Simulation summary

- Mn₂GaSe₄ (Fd3̄m): r²SCAN Bader volume averaged over Mn sites 11.6 Å³, Bader volume averaged over Ga sites 15.4 Å³, Bader volume averaged over Se sites 29.2 Å³
- UCoSn (P-62m): r²SCAN Bader volume averaged over U sites 21.5 Å³, Bader volume averaged over Co sites 16.1 Å³, Bader volume averaged over Sn sites 21.4 Å³
- Rb₂AgIrCl₆ (Fm3̄m): r2SCAN+rVV10 Bader volume averaged over Rb sites 27.2 Å³, Bader volume averaged over Ag sites 17.3 Å³, Bader volume averaged over Ir sites 14.9 Å³, Bader volume averaged over Cl sites 27.2 Å³
- LiCaSnN (I4mm): r²SCAN Bader volume averaged over Li sites 3.6 Å³, Bader volume averaged over Ca sites 13.0 Å³, Bader volume averaged over Sn sites 34.4 Å³, Bader volume averaged over N sites 18.8 Å³
- Nb₅VSn₂ (P4̄m2): r²SCAN Bader volume averaged over Nb sites 17.5 Å³, Bader volume averaged over V sites 13.6 Å³, Bader volume averaged over Sn sites 22.6 Å³
- V₄AlSiC₂ (P6̄m2): r²SCAN Bader volume averaged over V sites 9.5 Å³, Bader volume averaged over Al sites 16.7 Å³, Bader volume averaged over Si sites 16.8 Å³, Bader volume averaged over C sites 10.4 Å³
- AgGa2S4 (P-42m): r²SCAN Bader volume averaged over Ag sites 21.6 Å³, Bader volume averaged over Ga sites 12.3 Å³, Bader volume averaged over S sites 27.2 Å³
- Y₆In₂CO (Fm3̄m): r²SCAN Bader volume averaged over Y sites 17.7 Å³, Bader volume averaged over In sites 44.2 Å³, Bader volume averaged over C sites 18.7 Å³, Bader volume averaged over O sites 13.7 Å³
- Zr₆Zn₅In (Immm): r²SCAN Bader volume averaged over Zr sites 17.3 Å³, Bader volume averaged over Zn sites 19.9 Å³, Bader volume averaged over In sites 24.9 Å³
- Sc2Pd3Au2 (C2/m): r²SCAN Bader volume averaged over Sc sites 10.2 Å³, Bader volume averaged over Pd sites 17.9 Å³, Bader volume averaged over Au sites 21.9 Å³
- RbNp(PO₄)₂ (C2/m): r2SCAN+U Bader volume averaged over Rb sites 28.1 Å³, Bader volume averaged over Np sites 15.2 Å³, Bader volume averaged over P sites 3.0 Å³, Bader volume averaged over O sites 17.7 Å³
- HfMn₃P₂ (C2/m): r²SCAN Bader volume averaged over Hf sites 13.7 Å³, Bader volume averaged over Mn sites 10.9 Å³, Bader volume averaged over P sites 16.9 Å³